Computed values

With r2SCAN+rVV10 shifted to the HSE06 gap, we obtain for ZnBaOTe (space group P6<sub>3</sub>mc, hexagonal) a long-wavelength index of refraction of 2.38, an optical permittivity ε<sub>opt</sub> of 5.67, a 589 nm refractive index of 2.55, a zero-frequency electronic birefringence Δn(0) of 0.290, a Δn at 589 nm of 0.410 and an Abbe value of 9.3.